Computed values

According to r²SCAN, Ba4Sb2O (space group I4mm) has a magnetization M of 0.00 Bohr magnetons per atom. According to r²SCAN, Hg2SO4 (space group P2/c) has a magnetization M of 0.00 Bohr magnetons per atom. According to r²SCAN, Pd3IrTe4 (space group P-3m1) has a magnetization M of 0.00 Bohr magnetons per atom. At the r2SCAN+rVV10 level, Pb14GdAgS16 (space group R-3m) (remark: the magnetic order is undecided) shows a magnetization M of 0.22 Bohr magnetons per atom. According to r²SCAN, Ga3Ni2Li2 (space group Cmmm) has a magnetization M of 0.00 Bohr magnetons per atom. At the r²SCAN level, Ca6MgCu22 (space group Fm-3m) shows a magnetization M of 0.00 Bohr magnetons per atom. According to r2SCAN+rVV10, MgNa2Cl4 (space group Fd-3m) has a magnetization M of 0.00 Bohr magnetons per atom. At the r²SCAN level, Ni3CdB2 (space group P6222) shows a magnetization M of 0.00 Bohr magnetons per atom. At the r2SCAN+rVV10 level, SnV2Br6 (space group P321) shows a magnetization M of 0.00 Bohr magnetons per atom. At the r²SCAN level, Ru3Pb3O10 (space group Imm2) shows a magnetization M of 0.02 Bohr magnetons per atom. At the HSEsol level, BeHg4Se5 (space group I-4) shows a magnetization M of 0.00 Bohr magnetons per atom. According to r²SCAN, cubic Ag2O has a magnetization M of 0.00 Bohr magnetons per atom. According to HSE06+D3, NaAs4S6Br (space group C2/m) has a magnetization M of 0.00 Bohr magnetons per atom. At the r²SCAN level, Ta4VSb11O32 (space group P1) shows a magnetization M of 0.00 Bohr magnetons per atom. According to r²SCAN, ZrScN2 (space group R-3m) has a magnetization M of 0.00 Bohr magnetons per atom. At the GGA-PBEsol level, Y3O2 (space group P63/mmc) shows a magnetization M of 0.00 Bohr magnetons per atom. At the r2SCAN+rVV10 level, Tl(OH)F2·H2O (space group Cm) shows a magnetization M of 0.00 Bohr magnetons per atom. According to r2SCAN+rVV10, Cs2Ge2SiO7 (space group C2) has a magnetization M of 0.00 Bohr magnetons per atom. At the HSE level, α-Al2O3 (space group R-3c) shows a magnetization M of 0.00 Bohr magnetons per atom. According to r²SCAN, ReMoO6 (space group P4/mmm) has a magnetization M of 0.00 Bohr magnetons per atom. According to r²SCAN, Ba4Sb6O19 (space group I23) has a magnetization M of 0.00 Bohr magnetons per atom. According to r²SCAN, BaZnGe (space group P63/mmc) has a magnetization M of 0.00 Bohr magnetons per atom. According to r²SCAN, Co2WTiGe2 (space group I-42d) has a magnetization M of 0.00 Bohr magnetons per atom. At the r2SCAN+rVV10 level, La6RuBi3Se2 (space group C2/m) (remark: the magnetic order is undecided) shows a magnetization M of 0.08 Bohr magnetons per atom.